Calculated properties

60 nm thick Ge layer doped with 1×10²⁰ cm⁻³ P on a substrate with 1×10¹⁶ cm⁻³ Ga after annealing for 15 s at 750 °C
functional: r2SCAN solubilities by mass action, with pair-diffusion equations
electrically active surface concentration: 5.73 10¹⁹ cm⁻³

boron-doped silicon (4×10¹⁸ cm⁻³) topped by 35 nm doped with phosphorus to 4×10²⁰ cm⁻³, after a drive-in of 0.001 s at 1175 °C
functional: r2SCAN solubility by mass action in a pair-diffusion simulation
electrically active surface concentration: 26.0 10¹⁹ cm⁻³